Calculated properties

- Sc₂SeTe₂, isolated sheet: DFT (LDA) (remark: doubtful: it includes the strain energy of another functional's geometry) E_form -1.35 eV per atom
- SnPtSe₄ in No. 12: DFT-PBEsol (remark: doubtful: it includes the strain energy of another functional's geometry) E_form -0.38 eV per atom
- Fe₄PdPtNi₂ in No. 123, 1/1 superlattice: EAM (force field) shear modulus (VRH average) 46.73 GPa, E_Hill 127.3 GPa, elastic modulus C11 175.2 GPa, elastic modulus C12 144.3 GPa, elastic modulus C13 140.6 GPa, elastic modulus C33 189.2 GPa
- Bi₂AlRuO₆ in No. 146, 1/1 superlattice: DFT-PBE maximum atom-resolved spin moment 0.732 μ_B
- MoSe₂, isolated sheet, bilayer, one layer rotated by 180°, Se directly above Mo: DFT-PBEsol ionization energy 5.09 eV
- InS, isolated sheet, bilayer, parallel stacking, S over S: SevenNet-l3i5+D3(BJ) (machine-learned potential) bilayer E_bind per unit area 0.180 J/m²
- SnGeSeTe in No. 99: DFT-PBEsol V/N 27.0 Å3/atom
- Ti2Ni2SiGe in R3m, 2 + 2 superlattice: DFT-PBE E_form -0.70 eV per atom
- BaSrF₄ in No. 129, 2/2 superlattice: DFT-PBE (remark: doubtful) hole conductivity effective mass (directional harmonic mean) 3.987 m0
- FeB-type HfSi in Pnma: DFT-PBEsol density of electronic states g(E) within roughly 0.4 eV on either side of the Fermi level 0.275 states/eV per atom
- MnP-type PdSi in No. 62: DFT-PBE (remark: doubtful: it includes the strain energy of another functional's geometry) E_form -0.51 eV per atom [experimental value: formation enthalpy = -57.8 kJ/mol, or -0.3 eV/atom]
- TiWO₄ in No. 113, 2/2 superlattice: DFT-r2SCAN (remark: doubtful: it includes the strain energy of another functional's geometry) E_form -2.62 eV per atom
- Hf₃Zr₃AlSn in No. 148, 2/2 superlattice: DFT-PBEsol density of electronic states g(E) within roughly 0.4 eV on either side of the Fermi level 1.129 states/eV per atom
- PbHfN₂ in No. 46: DFT-r2SCAN electron band mass 0.45 m0
- TiNbRu₄Al₂ in No. 123, 1/1 superlattice: DFT-r2SCAN calculated energy band gap 0.00 eV
- wurtzite GaSb: DFT-r2SCAN lattice parameter along the a axis 4.321 angstrom, lattice parameter c 7.129 angstrom, volumetric mass density 5.516 g/cm^3, average nearest-neighbor distance 2.652 angstrom, average distance from Ga to its 4 nearest neighbors 2.655 angstrom [experimental value: GaSb (F-43m): density = 5.6137 g/cm³ (single crystal, 298 K)]
- GeBiSbTe4, sheet, two layers, parallel, Te over Te: r²SCAN+rVV10 (remark: doubtful) E_vac − E_CBM 5.31 eV
- MoWTe₂Se₂ in No. 156, 1/1 superlattice: rev-vdW-DF2 V/N 22.9 Å3/atom
- LaYSc2O6 in P-3m1, 1 + 1 superlattice: PW91 electron band mass 0.98 m0
- FeCoB2 in Pmn21: TPSS net spin moment 0.28 μ_B/atom
- ZrTe2, sheet, two layers, parallel, Te over Zr: PBE+D3(BJ) E_vac − EF 4.86 eV
- Bi₂SeTe₂, isolated sheet: DFT-r2SCAN calculated energy band gap 1.20 eV
- PtPdSe₄ in No. 10: DFT-PBE density of electronic states g(E) within roughly 0.4 eV on either side of the Fermi level 0.338 states/eV per atom
- CoPtNi₂ in No. 10: DFT-PBE net spin moment 0.86 μ_B/atom